crystal  system  method  remark  net Rh growth per cycle (100 °C) [atoms/nm²]
rhodium thermal ALD on the Rh(111) surface by alternating RhF₆ and Si₂H₆ pulses  doses: 10 Pa for 2 s then 100 Pa for 10 s, with 5 s purges  a mean-field microkinetic model on rev-vdW-DF2 (worse than guessing on published processes)  this model missed its lab check; some by-products' volatility is assumed; saturation is unsure, as dense layers rebuild the surface; by-products leave only because the model's crowding weakens their binding; self-limited growth; the outcome rests on a by-product's vapour pressure, which is very unsure  7.4